crystal & system & functional & remark & ¹⁷O quadrupole coupling constant (C_Q) [MHz] & electric-field-gradient (EFG) asymmetry η \\
\hline
low-density a-InGaZnO₄ model with ρ = 5.24 g·cm⁻³ & O atom (neighbours Ga at 1.84 Å (which has 4 O), Zn at 1.90 Å (4 O), In at 2.09 Å (5 O); 3.32 Å from the defect) at an O vacancy holding one H (charge -1; as H on metal; the missing O was bonded to 1 In, 1 Ga and 1 Zn; nearest metals Zn at 1.5 Å, Ga at 1.9 Å, In at 2.2 Å, Zn at 2.7 Å and In at 3.1 Å) & r2SCAN & such values missed their lab check; a learned potential made the glass; metals trap two of the electrons, and in HSE06 such forms are almost never as stable as charge +1 & 4.86 & 0.21 \\